Computed values

We ran DFT (PBEsol) on a (110)-stacked superlattice of MgO and BeO, both in the sodium chloride structure (5 and 1 cation planes in turn, stress-free, space group Pm, pseudocubic axes a ≤ b) (remark: not checked against measurements) and found that its mean Mg polar displacement along the a axis is 0.018 angstrom, its average polar displacement of Mg along b is 0.018 angstrom, its mean polar displacement Δ_Mg along c is 0.076 angstrom and its ionic polarization calculated from formal charges is 34.7 μC/cm².